Computed values

Within SevenNet-0 (machine-learned potential), MgMn₃Se₄ [#115] is found to have a V/N of 27 Å3/atom.
Within DFT (PBE), TaWCr2N2 [P4mm] (remark: doubtful) is found to have a computed energy gap of 0.0 eV.
Within rigid-ion Morse (force field), SrSc2TiO6 [R32] (remark: without LO-TO splitting) is found to have a highest optical phonon frequency at Γ of 839 1/cm.
ZrTiGe₂Si₂ [#3] (+1% biaxial strain in the (001) plane) was studied in MACE-MPA-0 (machine-learned potential), where its strain energy equals 2.318 meV atom⁻¹ and its avg. in-plane stress (+ = tension) equals 2.232 GPa.
Within MS2, a sheet of Sn2SSe3 is found to have a computed minimum direct band gap of 1.261 eV.
Ni4GeSi3 [Pm] was studied in DFT (PBEsol), where its V/N equals 12 Å3/atom.
Ga2NbSbO8 [Cm] was studied in MACE-MPA-0 (machine-learned potential), where its isotropic shear modulus μ (Hill approximation) equals 55.45 GPa, its modulus of elasticity (Hill average) equals 148.4 GPa, its Poisson's ratio (Voigt–Reuss–Hill average) equals 0.338, its vL (polycrystal) equals 6.633 km s⁻¹, its transverse sound velocity vt of the polycrystalline aggregate equals 3.278 km s⁻¹ and its θD from the mean sound velocity equals 466.8 K.
Within DFT (PBEsol), WTa [#11] is found to have a ρ_calc of 18.32 g/cm^3, a mean NN distance of 2.754 Å, a unit-cell parameter a of 2.794 Å, a unit-cell edge length b of 4.531 Å, a c-axis length of 5.311 Å and a conventional-cell β of 100.5 deg.
Within BLYP+D3(BJ), Ga₃Al₂N₅ [#160] (+1.5% biaxial strain in the (0001) plane) is found to have a mh* (harmonic average over directions) of 0.572 m_e.
BaSrTi₂O₆ [#123] (on the lattice of BaSrHf2O6) was studied in r2SCAN meta-GGA (remark: doubtful), where its mh* (harmonic average over directions) equals 1.321 m_e.
Within DFT (PBEsol), BaZn2Ga2 [P4/nmm] is found to have an electronic density of states near the Fermi level (within about 0.2 eV) of 0.476 states/eV per atom.
Within MACE-MPA-0 (machine-learned potential), GeIn₂Sb₂Te₇ [#156] (remark: doubtful: it includes the strain energy of another functional's geometry) is found to have a formation enthalpy of -0.2 eV/atom.
PtPd₄ [#166] (-1% uniaxial strain along [0001]) was studied in r2SCAN meta-GGA, where its electronic density of states near the Fermi level (within about 0.2 eV) equals 1.842 states/eV per atom.
Within B3LYP, InGaSeTe [#160] (+1.5% biaxial strain in the (0001) plane, other dimensions held) (remark: doubtful: the step to a band edge, which was taken from another method's bands, may not hold here) is found to have a computed energy gap of 0.4 eV.
Fe₂PtPdNi₈ [#10] (+3% biaxial strain in the (001) plane) was studied in DFT (PBE), where its d_max from Ni to its first coordination shell equals 2.779 Å and its strain perpendicular to the (001) plane equals -2.116 %.
Within PET-OMat-S (machine-learned potential), TaNbAl₆ [#12] is found to have a compression modulus of 126 GPa.